DFT results

| Formula | Case | Theory | Remark | Ea,des of the gaseous product at 250 °C (Arrhenius) [eV] | 250 °C desorption rate constant of the gaseous product, as log10(k/s⁻¹) |
|---|---|---|---|---|---|
| 4H-SiC(0001) slab with every top-layer silicon atom terminated by one hydrogen atom | reaction Ru(tmm)(CO)3 → Ru(tmm)(CO)2* + CO (Ru(tmm)(CO)3 = tricarbonyl(trimethylenemethane)ruthenium), 0.98 nm² supercell, gas pressure 10 Pa | transition-state theory on ωB97M-V//r2SCAN+rVV10 | not checked against measurements; on the hexagonally stacked one of this polytype's two terraces | 0.06 | 12.7 |
| methylated amorphous SiO2 with 2.8 Si-CH3/nm² and 1.4 OH/nm² (model of SiOCH) | reaction O-H* + Mn(iPr-amd)2 → O-Mn(iPr-amd)* + HiPr-amd (Mn(iPr-amd)2 = bis(N,N'-diisopropylacetamidinato)manganese) at a full inhibitor layer of (dimethylamino)trimethylsilane (bound by SiMe3(NMe2) + H* → SiC3H9* + C2H7N; 0.7 per nm²), 1.45 nm² supercell, gas pressure 10 Pa | transition-state theory on ωB97M-V//r2SCAN+rVV10 | not checked against measurements; one patch of a glass that a learned potential made; the slab may have a lower form; with estimated vibrations | 1.86 | 1.9 |
| Cl-terminated monoclinic HfO2(-111) (2.3 terminal and 6.9 bridging Cl nm⁻²) | reaction Mo(PhEt)2 → Mo(PhEt)* + PhEt (Mo(PhEt)2 = bis(ethylbenzene)molybdenum), 1.31 nm² supercell, gas pressure 10 Pa | transition-state theory on optB88-vdW//r2SCAN+rVV10 | not checked against measurements; includes the strain of a crowded layer | 0.71 | 9.8 |
| a-MoO3 with 4.1 OH/nm² (Mo native oxide model) | reaction Ru(EtCp)2 → C14H17Ru* + H* (by C-H scission, and then H2O leaves to the gas; Ru(EtCp)2 = bis(ethylcyclopentadienyl)ruthenium) at a full inhibitor layer of 3-hexyne (bound by hexyne + H* → C6H11*; 2.7 per nm²), less one molecule per cell,, 1.46 nm² supercell, gas pressure 10 Pa | transition-state theory on rev-vdW-DF2//r2SCAN+rVV10 | not checked against measurements; one patch of a glass that a learned potential made; with estimated vibrations | 0.69 | 6.0 |